Computed values

Crystal; Symmetry; System; Functional; Remark; Result
cuprite (Cu₂O); -; Pt substitutional on Cu, growth conditions chosen to minimise the dopant's formation energy, chemical potentials of -0.71 eV (Pt) and 0 eV (Cu) referenced to the elements; r2SCAN with HSE06 band edges; "not converged with the cell's size; not checked against measurements"; energy of formation for net charge +1 with the electron chemical potential at the VBM 0.85 eV
t-HfO₂; -; Ta interstitial defect, under the most favourable growth conditions for the dopant, Δμ_Ta = 0 eV relative to the elemental phase; r2SCAN with HSE06 band edges; "a lower state may be missing; not checked against measurements"; "energy of formation for net charge +3 with the electron chemical potential at the VBM -7.11 eV; energy of formation for net charge +2 with the electron chemical potential at the VBM -3.13 eV; energy of formation for net charge +1 with the electron chemical potential at the VBM 0.82 eV"
zinc-blende AlP; -; As interstitial defect, chemical potentials referenced to the elemental phases; hybrid DFT (HSE06); "a lower state may be missing; the guest may have taken a host atom's site; not checked against measurements"; energy of formation for net charge +3 with the electron chemical potential at the VBM 1.98 eV
c-BN; -; H interstitial defect, under the most favourable growth conditions for the dopant, Δμ_H = -0.71 eV relative to the elemental phase; r2SCAN with HSE06 band edges; not checked against measurements; "energy of formation for net charge +1 with the electron chemical potential at the VBM 1.99 eV; energy of formation for net charge 0 with the electron chemical potential at the VBM 5.91 eV; energy of formation for net charge -1 with the electron chemical potential at the VBM 10.05 eV; E_form (EF at midgap) 4.88 eV"
rutile TiO2; P42/mnm; interstitial Mo, in the growth that favours it most, with chemical potentials relative to the elements of 0 eV for Mo; r2SCAN with HSE06 band edges; "a lower state may be missing; the guest may have taken a host atom's site; an unsure finite-size correction; not checked against measurements"; energy of formation for net charge +5 with the electron chemical potential at the VBM -11.24 eV
ordered InAs₀.₂₅P₀.₇₅; P4̄3m; C interstitial defect, ordered phase of the alloy, optimal growth conditions for incorporation, C chemical potential 0 eV relative to its elemental reference; r2SCAN+rVV10 with HSE06 band edges; "a lower state may be missing; an unsure finite-size correction; not checked against measurements"; energy of formation for net charge +4 with the electron chemical potential at the VBM 4.14 eV
Dy2O3; Ia-3; interstitial N, in the growth that favours it most, with chemical potentials relative to the elements of -1.03 eV for N; r2SCAN with HSE06 band edges; "a lower state may be missing; the guest's 4f shell is frozen; not checked against measurements"; "energy of formation for net charge +3 with the electron chemical potential at the VBM 0.46 eV; energy of formation for net charge +2 with the electron chemical potential at the VBM 1.20 eV; energy of formation for net charge +1 with the electron chemical potential at the VBM 3.13 eV; energy of formation for net charge 0 with the electron chemical potential at the VBM 4.94 eV; energy of formation for net charge -1 with the electron chemical potential at the VBM 7.86 eV; energy of formation for net charge -2 with the electron chemical potential at the VBM 11.42 eV"
bixbyite In₂O₃; -; Re substitutional on In, Wyckoff 24d, CN = 6 (O), d_avg = 2.19 Å, optimal growth conditions for incorporation, μ_Re = μ_Re(element) + (0 eV), μ_In = μ_In(element) + (-0.93 eV); r2SCAN with HSE06 band edges; "a lower state may be missing; an unsure finite-size correction; not checked against measurements"; energy of formation for net charge +4 with the electron chemical potential at the VBM -6.86 eV